Simulation summary

CaMg7Se8 [F-43m] by PBEsol → bulk modulus 46 GPa
hexagonal In1 Ti5 [P-62m] by HSE06 → bulk modulus 125 GPa
monoclinic Lu1 Rb2 Sb1 Te4 [P2/m] by PBEsol → bulk modulus 30 GPa
monoclinic Al1 As1 Ga2 N2 [Cm] by PBEsol → bulk modulus 131 GPa
tetragonal Si1 Ta1 Zn2 [P4/mmm] by HSE06 → bulk modulus 142 GPa
monoclinic Ge1 Li2 Mg1 S2 Se2 [C2] by PET-OMAD-S (machine-learned potential) → bulk modulus 39 GPa
monoclinic ordered Ca2AsCl0.5Br0.5 [P2/m] by PBEsol → bulk modulus 35 GPa
monoclinic N1 Nb2 Ta1 [C2/m] by HSE06 → bulk modulus 245 GPa
Ta2Fe3Mn [R-3m] by PBEsol (remark: doubtful) → bulk modulus 234 GPa
ZnIn6SiN8 [P-42m] by PET-MAD-S 1.6 (machine-learned potential) → bulk modulus 149 GPa
hexagonal C1 W2 Zr1 [P6_3/mmc] by PBEsol → bulk modulus 222 GPa
orthorhombic I3 K2 Na1 [Immm] by PET-OMat-S (machine-learned potential) → bulk modulus 11 GPa
cubic Mo2 Nb1 V1 [Fm-3m] by r2SCAN → bulk modulus 229 GPa
rhombohedral Mg2 Rh3 Sc2 [R-3m] by PET-MAD-S 1.6 (machine-learned potential) → bulk modulus 98 GPa
LiFeI4 [I-4] by PBEsol → bulk modulus 7 GPa
hexagonal Hf1 Se2 Te2 W1 [P-6m2] by rVV10 → bulk modulus 36 GPa